DFT results

| compound | space group | case | theory | remark | surface energy per unit area [J/m²] |
|---|---|---|---|---|---|
| alpha-cristobalite germanium dioxide(001) slab | - | 5.4 Å thin film | PBE+D3(BJ) | doubtful: it includes the strain energy of another functional's geometry | 1.53 |
| rock salt silver chloride(001) slab | - | 11.2 Å thin film | DFT (r2SCAN) | doubtful: it includes the strain energy of another functional's geometry | 0.24 |
| ordered Si1.5Ge0.5C(110) slab | C2221 | 9.1 Å thin film | DFT-PBEsol | - | 1.37 |
| MgSiO3 | R3c | (11-20) surface, 4.8 Å film | r²SCAN+rVV10 | doubtful: it includes the strain energy of another functional's geometry | 1.54 |
| BaCuP(11-20) slab | P63/mmc | 6.1 Å thin film | PET-OMat-S (machine-learned potential) | - | 0.67 |
| ClI2Na3(11-20) slab | P-3m1 | 4.4 Å thin film | DFT-PBE | - | 0.15 |
| ordered Cd0.5Zn0.5Se(010) slab | Pmc21 | 7.2 Å thin film | DFT-PBEsol | - | 0.33 |
| α-cadmium sulfate(100) slab | - | 6.6 Å thin film | DFT-PBEsol | doubtful: it includes the strain energy of another functional's geometry | 0.52 |
| hafnium nitride(11-20) slab | P63mc | 3.5 Å thin film | rev-vdW-DF2 | - | 1.11 |
| N2Zr3(0001) slab | R-3c | 7.9 Å thin film | DFT-PBE | - | 2.34 |
| Cu2Ni(110) slab | Fm-3m | 11.4 Å thin film | SevenNet-l3i5 (machine-learned potential) | - | 1.22 |
| cadmium germanium nitride(11-20) slab | P3m1 | 6.6 Å thin film | PET-OMAD-S (machine-learned potential) | - | 0.70 |